First-principles data

| compound | symmetry | theory | field gradient Vzz (Sc) [×10²¹ V/m²] | field gradient's asymmetry (Sc) | quadrupole coupling size (Sc) [MHz] | highest NQR line (Sc) [MHz] |
|---|---|---|---|---|---|---|
| Al16Co7Sc6 | Fm-3m | r2SCAN meta-GGA | 4.76 | 0.00 | 25.3 | 5.43 |